1. (101) surface of α-cristobalite SiO₂ with 4.9 Q³ silanols/nm², band of the skeletal bend at CH bonded to two C and Ru (mixed with the antisymmetric Ru-C stretch of CH bonded to two C and Ru; one mode per cell) at the reacting site after the step O-H* + Ru(EtCp)(dmpd) → O-Ru(EtCp)* + Hdmpd (dmpd = 2,4-dimethylpentadienyl), cell area 1.6 nm²: DFT-PBEsol (remark: such values missed their lab check in r2SCAN+rVV10; the product may have lower forms) harmonic wavenumber 564 cm-1
2. dissociation of adsorbed CH₃CH₂I into adsorbed C₂H₅ and I on Co(0001): RPBE//rev-vdW-DF2 (remark: the barrier may be too low, as DFT didn't follow the whole path) activation barrier from the adsorbed reactant 0.30 eV, energy of the transition state relative to the gas-phase reactant 0.15 eV
3. ScAl₇N₈ (Cm), C replacing N, ordered alloy, 4b site with 3 Al and 1 Sc nearest neighbors at an average distance of 1.91 Å, under the growth conditions most favorable for the defect, Δμ_C = 0 eV and Δμ_N = -2.67 eV relative to the elemental phases: r²SCAN with HSE06 band edges (remark: an unsure finite-size correction; the host itself is unstable; the chemical potentials are unsure; not checked against measurements) formation energy with Fermi level at valence band top (charge +5) -1.33 eV
4. OH-terminated amorphous Al₂O₃ (7.2 OH nm⁻²), 1,3-dimethylimidazol-2-ylidene adsorbed, 1.11 nm² supercell: HSE06-D3(BJ)//r²SCAN+rVV10 (remark: not checked against measurements; one patch of a glass that a learned potential made; the slab has a lower form) molecular adsorption energy (negative if bound) -1.88 eV
5. m-ZrO₂, Cl-vacancy pair (Cl_O–V_Zr), most stable configuration of each charge state: DFT (r2SCAN) (remark: not checked against measurements) relaxation volume (charge -1, Fermi level at the valence band top) 1.0 Å³, relaxation volume (charge -1, Fermi level at the conduction band bottom) 0.9 Å³, slope of the formation energy with tensile biaxial strain in the (001) plane (charge -1, Fermi level at the valence band top) -92 meV/%, slope of the formation energy with tensile strain under uniaxial stress along [100] (charge -1, Fermi level at the valence band top) -11 meV/%
6. low-density a-InGaZnO₄ model with ρ = 5.24 g·cm⁻³, O atom (bonded to 1 In and 2 Zn at 1.88 to 2.03 Å), defect-free, melt-quenched sample 7: LAK on r²SCAN geometries (remark: such values missed their lab check; a learned potential made the glass) quadrupole coupling C_Q of ¹⁷O 4.80 MHz
7. Ru(0001) slab with an ordered (2×2) overlayer of O adatoms in threefold hcp positions (¼ monolayer), Ru atom (in O2Ru; bonded to 2 O, and to 2 Ru of the surface) of reacted RuO4 (split into O2Ru (on Ru) and 2 × O (on Ru)), surface coverage 0.99 nm⁻²: r²SCAN+rVV10 (remark: other products may be lower) shortest bond length Ru-O 1.66 Å, longest bond length Ru-O 1.77 Å, bond length Ru-Ru (to the surface) 2.58 Å, height above the adsorbate-free surface's top heavy atom 1.1 Å
8. amorphous 5:1:3 indium-gallium-zinc oxide, H atom (neighbours Ga at 1.71 Å (which has 4 O), Zn at 1.80 Å (3 O); nearest O at 2.59 and 2.66 Å) at an O vacancy holding one H (charge +1; as H on metal; the missing O was bonded to 1 Ga and 2 Zn; nearest metals Ga at 1.8 Å, Zn at 2.0 Å, Zn at 2.3 Å, Zn at 2.9 Å and Zn at 3.2 Å): HSE06 on r²SCAN geometries (remark: such values missed their lab check, which had only other elements; a learned potential made the glass) quadrupole coupling C_Q of ²H 0.059 MHz, field-gradient asymmetry η 0.35
9. the reaction Al(CH3)3Cl* + MoO2Cl* → Al(CH3)2Cl* + MoO2(CH3)Cl* on Mo(321): RPBE//rev-vdW-DF2 (remark: close to its periodic image, so may depend on the cell's size; the barrier may be far too high, as the path may not begin at the reactant's lowest pose; only an estimate, as no saddle converged) activation barrier from the separately adsorbed reactants 0.34 eV
10. the reaction Cu(hfac)* + O* → Cu* + CF3C(O)2CHC(CF3)O* on Cu(111), hfac: hexafluoroacetylacetonate: rev-vdW-DF2 (remark: this method puts whole depositions too far uphill) reaction energy (each species adsorbed separately) 0.52 eV
11. adsorbate-free Cu₂O(111), ligand transfer O* + SOCl2 → O-SOCl* + Cl*, which hands Cl to a top Cu atom (originally bonded to 1 O), 1.24 nm² surface cell: HSE06-D3(BJ)//r²SCAN+rVV10 (remark: not checked against measurements; a higher saddle may lie on the way; a lower path may exist; its electronic state is in doubt; the path was followed in a higher electronic state; the saddle covers only a later part of the step; the saddle may be that of another motion) activation barrier (from the start of the path) 0.11 eV
12. baddeleyite-type HfO₂, O site with CN = 3: hybrid DFT (HSE06) on-site force constant of O (softest direction) 5.2 eV/Å², on-site force constant of O (intermediate direction) 15.7 eV/Å², on-site force constant of O (stiffest direction) 27.0 eV/Å²
13. N-terminated rock-salt TaN(111) / CsCl-type RuAl(110) junction, bottom-up sequence, lattice matching 12:8 (surface cells), largest strain 2.2%, in-plane rotation of close-packed rows 8° per successive crystal: DFT (r2SCAN) (remark: an idealized interface) net Bader charge per area of the lower TaN -5.0 e/nm², net Bader charge per area of the upper RuAl 5.0 e/nm²
14. CF₃ adsorbed on silicon (100)-(2×1) with one OH and one H on every dimer, the OH groups lined up on the same side of the row, adsorbed as the whole molecule, 0.85 per square nanometre: r²SCAN+rVV10 (remark: not checked against measurements; at best metastable, as a reacted form is lower in r2SCAN+rVV10; a bond of the surface opens) adsorption energy (negative if bound) -0.93 eV
15. Co(CH3CH(CH3)NCHCNCH(CH3)CH3)(iPr-dad) adsorbed on Si-terminated CoSi2(111), iPr-dad: 1,4-diisopropyl-1,4-diazabutadiene: rev-vdW-DF2 (remark: close to its periodic image, so may depend on the cell's size) shortest bond from adsorbate Co to surface Si 2.23 Å, shortest bond from adsorbate Co to surface Co 2.52 Å, shortest bond from adsorbate N to surface Si 1.74 Å, shortest bond from adsorbate C to surface Co 1.93 Å, shortest bond from adsorbate C to surface Si 2.39 Å, longest C-C bond length within the adsorbate 1.53 Å
16. β-Si₃N₄(0001) with surface densities of 6.0 nm⁻² for NH₂ and 6.0 nm⁻² for NH, band of the bend of NH bonded to two Si (the higher in wavenumber of 2 such; 3 modes per cell) at the reacting site after the step N-H* + SiH2I2 → N-SiH2I* + HI, cell area 1.5 nm²: r²SCAN+rVV10 (remark: not checked against measurements; the product may have lower forms) infrared intensity (per cell, field normal to the surface) 120 km/mol